At the PBE level, an orthorhombic Ta2NbGe6(001) slab in C222 (d_slab = 6.8 Å) shows an electron work function of 4.35 eV. At the rVV10 level, a two-dimensional structure of rhombohedral Mn2SbPSe6 in R3 (2-layer slab) (remark: doubtful) shows an electron work function of 4.99 eV. At the PW91 level, a (001)-oriented film of tungsten disilicide (slab thickness of about 12 Å) shows an electron work function of 4.53 eV. At the r²SCAN+rVV10 level, a two-dimensional structure of TaRhTe4 shows an electron work function of 4.63 eV. According to PBE+D4, a gamma′-Cu3Al(001) slab (d_slab = 9.0 Å) has an electron work function of 4.50 eV. According to PBEsol, the (010) surface of TiVSi4 in Amm2 (6.9 Å film) has an electron work function of 4.56 eV. At the WC level, a tetragonal tungsten phosphide(100) slab in I4_1md (d_slab = 8.0 Å) shows an electron work function of 4.92 eV. According to PBEsol, a NiAs-type vanadium phosphide(10-10) slab (d_slab = 5.4 Å) has an electron work function of 4.91 eV. According to LAK, a rhombohedral Pb4SnSe5(010) slab in R-3m (d_slab = 6.4 Å) has an electron work function of 4.02 eV. At the r2SCAN level, a tetragonal IrPdGe(100) slab in P4/nmm (d_slab = 7.8 Å) shows an electron work function of 4.92 eV. At the PBEsol level, the (10-11) surface of CaAl2Ge2 in P-3m1 (13.0 Å film) shows an electron work function of 4.23 eV. According to PBEsol, a rhombohedral CoPt2NiSi2(11-20) slab in R3m (d_slab = 7.7 Å) has an electron work function of 5.05 eV. At the PBE level, a tetragonal LaAl4(100) slab in I4/mmm (d_slab = 6.5 Å) shows an electron work function of 3.92 eV. At the BLYP level, the (001) surface of HfNbO4 in P21/c (8.0 Å film) shows an electron work function of 3.17 eV. At the PBEsol level, the (11-20) surface of L11 PtCu in R-3m (6.8 Å film) shows an electron work function of 4.77 eV. At the PBE level, the (010) surface of Ni2GeSi in Pmc21 (5.6 Å film) shows an electron work function of 4.11 eV.